DFT results

DFT-r2SCAN run on (111)-oriented RhHo surface [Pm-3m, no. 221], outermost layer Rh, subsurface Ho and, on the other side, outermost layer Ho, subsurface Rh finished: mean specific surface energy = 1.64 J/m2, mean tensile surface stress τ (in-plane average) = 2.2 N/m
r²SCAN+rVV10 run on (110)-oriented BiAgK2 surface [Cmcm, no. 63], outermost layer K, subsurface Bi finished: displacement of surface potassium atoms away from the middle of the slab = -0.45 Å